Calculated properties

| crystal | symmetry | system | method | remark | CBM effective mass [m_0] |
|---|---|---|---|---|---|
| GeSi$_5$N$_8$ | Pm | under biaxial strain of +2.4% in the (010) plane | AM05 | doubtful | 0.79 |
| tetragonal PbTiO$_3$ | P4mm | under biaxial strain of -1% in the (001) plane | DFT-PBEsol | doubtful | 0.84 |
| BeBrCl | Pbam | - | DFT (LDA) | - | 0.53 |
| ScCu$_2$InO$_4$ | C2/m | - | rSCAN | - | 0.54 |
| AlB7N8 | Cmm2 | - | PBE+D3(BJ) | doubtful | 0.79 |
| MoSeTe | P-6m2 | - | PBE+D3(BJ) | doubtful | 0.73 |
| YScGa2N4 | P2/m | - | DFT-PBE | doubtful | 0.46 |
| SnSi$_2$C$_3$ | Cm | under biaxial strain of +1.5% in the (001) plane | DFT-PBEsol | - | 0.32 |
| cubic LaAlO$_3$ | Pm$\bar{3}$m | under biaxial strain of +1.6% in the (001) plane | r²SCAN+D4 | - | 0.53 |
| CdF$_2$ | - | atomically thin sheet | DFT-PBE | - | 0.55 |
| LiScF$_4$ | R$\bar{3}$m | +4.5% [0001]/[1$\bar{1}$00] shear strain | LAK | doubtful | 7.39 |
| Al$_3$P$_2$As | P3m1 | - | DFT-PBEsol | - | 0.32 |
| ScCuO2 | P3m1 | - | DFT-PBEsol | - | 0.47 |
| GaAlO$_3$ | R3m | (11$\bar{2}$0) in-plane biaxial strain of +1.6%, no out-of-plane cell relaxation | DFT-PBE | - | 0.27 |
| Zn3SSe2 | P3m1 | -0.5% uniaxial strain along [1-100] | DFT-PBEsol | - | 0.12 |
| Tl$_2$N$_2$O$_3$S$_3$ | Pm | - | DFT-PBEsol | doubtful | 0.96 |
| BeMg$_3$Hg$_3$S$_7$ | R3m | (0001) in-plane biaxial strain of +1.5%, no out-of-plane cell relaxation | DFT (LDA) | - | 0.11 |
| defect chalcopyrite CdAl$_2$Te$_4$ | I$\bar{4}$ | under biaxial strain of +1.5% in the (001) plane | r²SCAN+rVV10 | doubtful | 0.32 |
| LuGaAl2O6 | R3 | -1.2% biaxial strain in the (10-10) plane | PBE+D3 | - | 0.36 |
| Ca$_2$InTaO$_6$ | I4/m | in the Sr$_2$InTaO$_6$ lattice | DFT-r2SCAN | - | 0.59 |
| WMoO6 | P4/mmm | - | revTPSS | doubtful: the gap is so narrow that the bands may be inverted | 0.21 |
| Sc$_2$In$_2$Al$_3$N$_7$ | Cm | under biaxial strain of -2.25% in the (001) plane | DFT-PBEsol | - | 0.77 |
| KLaHfZrO$_6$ | F$\bar{4}$3m | - | DFT-r2SCAN | - | 2.85 |
| Mg$_2$Cl$_3$Br | P3m1 | - | GLLB-SC | - | 0.39 |
| Bi$_3$InS$_3$Se$_3$ | R3m | under biaxial strain of +1% in the (001) plane | DFT (LDA) | - | 0.18 |
| LiBiHf$_2$O$_6$ | P4/mmm | - | DFT-r2SCAN | - | 0.47 |
| MgZnSn$_2$O$_6$ | R3 | under an applied pressure of 2 GPa | DFT-PBEsol | - | 0.24 |
| 1T-HfS$_2$ | P$\bar{3}$m1 | -2% uniaxial deformation along [1$\bar{1}$00] | PBE+D3(BJ) | - | 0.49 |
| barium monoferrite (BaFe$_2$S$_4$) | - | under biaxial strain of +1.6% in the (001) plane | r²SCAN+rVV10 | doubtful | 3.00 |
| NaLaHf$_2$O$_6$ | I$\bar{4}$2m | ε = +2% along [001], all other strain components zero | DFT-PBEsol | doubtful | 1.56 |
| GaAl$_3$As$_4$ | Cm | - | DFT (LDA) | - | 0.13 |
| NaAgCl$_2$ | P4/mmm | - | PBEsol+SOC | - | 0.30 |